Calculated properties

reaction Ru(CH2CHCHCH2)(PhEt)* + O* → Ru(PhEt)* + CH2CHCHCH2O* on Ru(0001) precovered with 5.0 O per nm², 1.59 nm² cell, PhEt: ethylbenzene by rev-vdW-DF2 (remark: this method missed its lab check on clean surfaces' barriers; the barrier may be far too high, as the path may not begin at the reactant's lowest pose; the clean surface was searched harder than the layer; only an estimate, as no saddle converged; the clean surface's cell may differ in width; the clean surface's value is doubtful; it binds differently on the clean surface) → energy of the transition state less that on the clean surface, both relative to the gas 1.34 eV